According to r2SCAN, a neutral lanthanum vacancy (site 1 of 3) in orthorhombic CaLa$_3$Pt$_2$ (space group Pmc2$_1$) (24-atom cell, chemical potentials of the pure elements) has an energy of formation of 1.51 eV. According to r2SCAN, ruthenium on the tin site in K2NiF4-type barium orthostannate (1-in-5 replacement) has a net spin magnetisation per cell of 2 μ_B and a maximum site-projected spin moment of 1.242 μ_B. At the vdW-DF3-opt2 level, tetragonal As$_4$BeCdPbSn (space group I-4) (remark: doubtful: it includes the strain energy of another functional's geometry) shows a ΔH$_{mix}$ relative to BeCdSn$_2$As$_4$ (I-42m) and BeCdPb$_2$As$_4$ (I-42m) of -0.099 meV/atom. At the EAM (force field) level, monoclinic Mo$_4$Ta$_4$W$_3$ (space group C2/m) shows a V/N of 16.5 Å³ per atom. According to r2SCAN, a neutral cesium vacancy in orthorhombic CsCuLa$_2$Se$_4$ (space group Cmcm) (32-atom cell, chemical potentials of the pure elements) has an energy of formation of 3.46 eV. According to r2SCAN, the (1 0 0) surface plane of monoclinic AlGa$_2$P$_3$ (space group C2) (film thickness 11.6 Å) has an ionization energy of 5.68 eV. According to PBEsol, tetragonal AlNiTi$_2$ (space group I4/mmm) has a B$_0$ of 137 GPa. According to HSE06, L12 Rh$_3$Sc has a D(E) averaged from about 0.2 eV below to about 0.2 eV above E$_F$ of 0.619 states/eV per atom and an average band velocity magnitude at E$_F$ of 5.471 10⁵ m/s. At the MACE-MPA-0 (machine-learned potential) level, Ti substituting for Cr (next to 8 Au and 4 Cr) in Cr3Au5 (space group Cmmm) (1 in 12) (remark: not the ground state) shows an energy of substitution of -1.52 eV. At the MS-B86bl level, the (110) surface of MoFe2Pt3 (space group P4/mmm) (7.6 Å film) (remark: doubtful: it includes the strain energy of another functional's geometry) shows a surface energy of 2.51 J/m2. At the r²SCAN+SOC level, HgTl4S2 (space group P-1) shows a hole eff. mass (directional harmonic avg.) of 0.378 m0. According to BEEF-vdW, the (001) surface of Ba2IrO3 (space group Immm) (13.3 Å film) has a D(E) averaged from about 0.2 eV below to about 0.2 eV above E$_F$ of 0.309 states/eV per atom. According to PBEsol+SOC, ScZn2Ga (space group P4/mmm) has a D(E) averaged from about 0.4 eV below to about 0.4 eV above E$_F$ of 0.554 states/eV per atom. At the HSE03+SOC level, the (11-20) surface plane of trigonal CF$_2$Y$_2$ (space group P-3m1) (film thickness 10.9 Å) shows a calculated bandgap of 1.66 eV. At the MS1 level, monoclinic Bi$_2$In$_2$Sb$_2$Te$_9$ (space group Cm) (remark: doubtful: it includes the strain energy of another functional's geometry) shows a formation energy from the elements of -0.18 eV per atom. According to HSE06, monoclinic GaMg$_2$SnSr$_2$ (space group P2$_1$/m) has a formation energy from the elements of -0.48 eV per atom.